Calculations on Ba6Ag2Al (Immm) with r²SCAN yield a mean Bader basin volume V_Bader of Ba of 39.7 Å^3, a mean Bader basin volume V_Bader of Ag of 43.0 Å^3 and a mean Bader basin volume V_Bader of Al of 62.4 Å^3.

With r²SCAN, we obtain for trigonal IrK₂F₆ (P3̄m1) a mean Bader basin volume V_Bader of K of 18.3 Å^3, a mean Bader basin volume V_Bader of Ir of 12.0 Å^3 and a mean Bader basin volume V_Bader of F of 13.9 Å^3.

Calculations on C8H14N4O (P-1) with r2SCAN+rVV10 yield a mean Bader basin volume V_Bader of C of 8.0 Å^3, a mean Bader basin volume V_Bader of H of 6.1 Å^3, a mean Bader basin volume V_Bader of O of 18.1 Å^3 and a mean Bader basin volume V_Bader of N of 13.8 Å^3.

Calculations on Ti3O5 (C2/m) with r2SCAN+U yield a mean Bader basin volume V_Bader of Ti of 7.7 Å^3 and a mean Bader basin volume V_Bader of O of 13.4 Å^3.

With r²SCAN, we obtain for RhPd2Pt6 (C2/m) a mean Bader basin volume V_Bader of Rh of 13.6 Å^3, a mean Bader basin volume V_Bader of Pd of 14.1 Å^3 and a mean Bader basin volume V_Bader of Pt of 15.9 Å^3.

Calculations on orthorhombic AgCuLa₃ (Cmcm) with r²SCAN yield a mean Bader basin volume V_Bader of La of 28.7 Å^3, a mean Bader basin volume V_Bader of Cu of 27.1 Å^3 and a mean Bader basin volume V_Bader of Ag of 30.4 Å^3.

With r²SCAN, we obtain for tetragonal ZrY₂Ge₂ (P4/mbm) a mean Bader basin volume V_Bader of Y of 16.9 Å^3, a mean Bader basin volume V_Bader of Zr of 24.2 Å^3 and a mean Bader basin volume V_Bader of Ge of 28.5 Å^3.

Calculations on orthorhombic Sn₂BaO₃ (Imma) with r²SCAN yield a mean Bader basin volume V_Bader of Ba of 26.2 Å^3, a mean Bader basin volume V_Bader of Sn of 27.1 Å^3 and a mean Bader basin volume V_Bader of O of 16.2 Å^3.

Calculations on C12H14MgN4O10 (P-1) with r2SCAN+rVV10 yield a mean Bader basin volume V_Bader of Mg of 4.5 Å^3, a mean Bader basin volume V_Bader of C of 7.2 Å^3, a mean Bader basin volume V_Bader of O of 16.2 Å^3, a mean Bader basin volume V_Bader of N of 12.7 Å^3 and a mean Bader basin volume V_Bader of H of 3.9 Å^3.

With r2SCAN+rVV10, we obtain for triclinic C₉H₇Mo₂N₇O₆ (P1̄) a mean Bader basin volume V_Bader of Mo of 9.5 Å^3, a mean Bader basin volume V_Bader of C of 9.9 Å^3, a mean Bader basin volume V_Bader of O of 15.8 Å^3, a mean Bader basin volume V_Bader of N of 12.9 Å^3 and a mean Bader basin volume V_Bader of H of 5.6 Å^3.

With r²SCAN, we obtain for orthorhombic AgSr₂Ba (Cmcm) a mean Bader basin volume V_Bader of Ba of 44.0 Å^3, a mean Bader basin volume V_Bader of Sr of 40.6 Å^3 and a mean Bader basin volume V_Bader of Ag of 58.2 Å^3.

Calculations on Sc5ZrN4 (C2/m) with r²SCAN yield a mean Bader basin volume V_Bader of Sc of 14.5 Å^3, a mean Bader basin volume V_Bader of Zr of 11.6 Å^3 and a mean Bader basin volume V_Bader of N of 14.4 Å^3.

With r2SCAN+rVV10, we obtain for C6H10N2S2 (C2/c) a mean Bader basin volume V_Bader of C of 8.7 Å^3, a mean Bader basin volume V_Bader of H of 5.9 Å^3, a mean Bader basin volume V_Bader of N of 11.4 Å^3 and a mean Bader basin volume V_Bader of S of 29.4 Å^3.

Calculations on rhombohedral Na₃Sc₂B₃O₉ (R3̄c) with r²SCAN yield a mean Bader basin volume V_Bader of Na of 9.0 Å^3, a mean Bader basin volume V_Bader of Sc of 8.4 Å^3, a mean Bader basin volume V_Bader of B of 1.7 Å^3 and a mean Bader basin volume V_Bader of O of 16.9 Å^3.

Calculations on rhombohedral Al₄Zr₂C₅ (R3̄m) with r²SCAN yield a mean Bader basin volume V_Bader of Zr of 11.4 Å^3, a mean Bader basin volume V_Bader of Al of 4.4 Å^3 and a mean Bader basin volume V_Bader of C of 18.4 Å^3.

With r2SCAN+rVV10, we obtain for monoclinic ordered GeI₀.₅Br₁.₅ (C2/m) a mean Bader basin volume V_Bader of Ge of 18.5 Å^3, a mean Bader basin volume V_Bader of I of 42.3 Å^3 and a mean Bader basin volume V_Bader of Br of 36.2 Å^3.

With r²SCAN, we obtain for tetragonal AuCuTiHf (P4mm) a mean Bader basin volume V_Bader of Hf of 18.0 Å^3, a mean Bader basin volume V_Bader of Ti of 11.9 Å^3, a mean Bader basin volume V_Bader of Cu of 15.0 Å^3 and a mean Bader basin volume V_Bader of Au of 21.9 Å^3.

Calculations on monoclinic Ag₅Cl₈ (C2/m) with r2SCAN+rVV10 yield a mean Bader basin volume V_Bader of Ag of 17.4 Å^3 and a mean Bader basin volume V_Bader of Cl of 26.9 Å^3.

Calculations on trigonal PdCaF₆ (P3̄1c) with r²SCAN yield a mean Bader basin volume V_Bader of Ca of 12.1 Å^3, a mean Bader basin volume V_Bader of Pd of 10.2 Å^3 and a mean Bader basin volume V_Bader of F of 15.0 Å^3.

Calculations on tetragonal AuPt₂Mg (I4/mmm) with r²SCAN yield a mean Bader basin volume V_Bader of Mg of 5.2 Å^3, a mean Bader basin volume V_Bader of Pt of 19.9 Å^3 and a mean Bader basin volume V_Bader of Au of 19.0 Å^3.

With r²SCAN, we obtain for orthorhombic Al₃Au₅La₂ (Ibam) a mean Bader basin volume V_Bader of La of 22.1 Å^3, a mean Bader basin volume V_Bader of Au of 28.3 Å^3 and a mean Bader basin volume V_Bader of Al of 8.7 Å^3.

With r²SCAN, we obtain for orthorhombic Pt₂ErSi (Pnma) a mean Bader basin volume V_Bader of Er of 14.2 Å^3, a mean Bader basin volume V_Bader of Pt of 21.4 Å^3 and a mean Bader basin volume V_Bader of Si of 11.4 Å^3.

With r²SCAN, we obtain for tetragonal Pt₅TiSb (P4/mmm) a mean Bader basin volume V_Bader of Ti of 8.8 Å^3, a mean Bader basin volume V_Bader of Pt of 18.5 Å^3 and a mean Bader basin volume V_Bader of Sb of 17.7 Å^3.

With r²SCAN, we obtain for tetragonal Rh₂FeTi (P4/mmm) a mean Bader basin volume V_Bader of Ti of 9.0 Å^3, a mean Bader basin volume V_Bader of Fe of 11.1 Å^3 and a mean Bader basin volume V_Bader of Rh of 17.5 Å^3.

With r²SCAN, we obtain for tetragonal Ga₈InMg₂ (P4/mmm) a mean Bader basin volume V_Bader of Mg of 6.2 Å^3, a mean Bader basin volume V_Bader of In of 25.3 Å^3 and a mean Bader basin volume V_Bader of Ga of 21.7 Å^3.

Calculations on tetragonal BeAgAsO₄ (I4̄) with r²SCAN yield a mean Bader basin volume V_Bader of Ag of 19.3 Å^3, a mean Bader basin volume V_Bader of Be of 1.4 Å^3, a mean Bader basin volume V_Bader of As of 7.6 Å^3 and a mean Bader basin volume V_Bader of O of 14.8 Å^3.

Calculations on trigonal Cu₃LaS₃ (P3̄1m) with r²SCAN yield a mean Bader basin volume V_Bader of La of 20.4 Å^3, a mean Bader basin volume V_Bader of Cu of 13.2 Å^3 and a mean Bader basin volume V_Bader of S of 23.8 Å^3.

With r2SCAN+rVV10, we obtain for NbHTeSe (R3m) a mean Bader basin volume V_Bader of Nb of 12.6 Å^3, a mean Bader basin volume V_Bader of H of 4.8 Å^3, a mean Bader basin volume V_Bader of Te of 30.5 Å^3 and a mean Bader basin volume V_Bader of Se of 27.0 Å^3.

With r²SCAN, we obtain for orthorhombic CrLiAsO (Pmma) a mean Bader basin volume V_Bader of Li of 3.4 Å^3, a mean Bader basin volume V_Bader of Cr of 9.4 Å^3, a mean Bader basin volume V_Bader of As of 29.1 Å^3 and a mean Bader basin volume V_Bader of O of 14.7 Å^3.

With r²SCAN, we obtain for Sc3V3Ru10B4 (Amm2) a mean Bader basin volume V_Bader of Sc of 9.7 Å^3, a mean Bader basin volume V_Bader of V of 9.5 Å^3, a mean Bader basin volume V_Bader of Ru of 16.7 Å^3 and a mean Bader basin volume V_Bader of B of 7.6 Å^3.

With r2SCAN+rVV10, we obtain for rhombohedral AcI₂F (R3m) a mean Bader basin volume V_Bader of Ac of 23.3 Å^3, a mean Bader basin volume V_Bader of I of 48.5 Å^3 and a mean Bader basin volume V_Bader of F of 13.2 Å^3.

Calculations on monoclinic CuBaKH₄ (P2₁/m) with r²SCAN yield a mean Bader basin volume V_Bader of K of 25.4 Å^3, a mean Bader basin volume V_Bader of Ba of 28.1 Å^3, a mean Bader basin volume V_Bader of Cu of 17.8 Å^3 and a mean Bader basin volume V_Bader of H of 13.9 Å^3.